At the r²SCAN level, a film of Pd₂Ga on ZnO(0001) shows a γ_int of 1.36 J m-2.

According to r²SCAN, a film of Al on GaN(0001̄) has a γ_int of -1.44 J m-2.

According to r²SCAN, a film of NbAl₃ on c-BN(110) has a γ_int of 3.39 J m-2.

According to r²SCAN, RhPb on 6H-SiC(0001) has a γ_int of 0.36 J m-2.

According to r²SCAN, a film of NiSi on H-terminated diamond(111) has a γ_int of 1.30 J m-2.

According to r²SCAN, MgCu2 on InP(110) has a γ_int of 0.40 J m-2.

According to r²SCAN, Sn on GaN(10-10) has a γ_int of 1.38 J m-2.

At the r²SCAN level, a film of HfH₂ on Ge(001) shows a γ_int of 0.88 J m-2.

At the r²SCAN level, Nb3Sn on SiGe(001) shows a γ_int of 0.74 J m-2.

At the r²SCAN level, VPd2 on In2AsP(110) shows a γ_int of -0.10 J m-2.

According to r²SCAN, a film of Ca₂N on 3C-SiC(110) has a γ_int of 1.70 J m-2.

According to r²SCAN, a film of Lu₃Si₅ on Si(001), with interfacial S has a γ_int of 0.53 J m-2.

According to r²SCAN, a film of ErSi on Si(001), with interfacial Pt has a γ_int of 0.54 J m-2.

According to r²SCAN, a film of Ni₂Ga₃ on Si(111) has a γ_int of 0.55 J m-2.

At the r²SCAN level, a film of TiPt₈ on InP(110) shows a γ_int of 0.14 J m-2.

At the r²SCAN level, NbSi2 on H-terminated diamond(111) shows a γ_int of 1.32 J m-2.

At the r²SCAN level, Ni2P on Si(001) shows a γ_int of 0.73 J m-2.

At the r²SCAN level, a film of SrGe on BP(001) shows a γ_int of 0.05 J m-2.

At the r²SCAN level, a film of ScSi on Si(110), with interfacial Be shows a γ_int of 1.02 J m-2.

At the r²SCAN level, a film of CoAl on 3C-SiC(001) shows a γ_int of 2.19 J m-2.

According to r²SCAN, a film of OsO₂ on 4H-SiC(0001) has a γ_int of -2.98 J m-2.

At the r²SCAN level, a film of TaRu on β-Ga₂O₃(2̄01) shows a γ_int of -0.51 J m-2.

According to r²SCAN, LaRu2 on AlGaN2(000-1) has a γ_int of 0.17 J m-2.

At the r²SCAN level, a film of Ru on BeTe(110) shows a γ_int of 1.76 J m-2.